intermetallic LaNiIn$_2$ [Cmcm] / r²SCAN / reflectance (450 nm) 53 % / reflectance (550 nm) 54 % / reflectance (633 nm) 54 % / reflectance (650 nm) 54 %
actinium ruthenium boride (AcRu$_2$B$_2$) [Fddd] / r²SCAN / reflectance (450 nm) 50 % / reflectance (550 nm) 51 % / reflectance (633 nm) 47 % / reflectance (650 nm) 47 %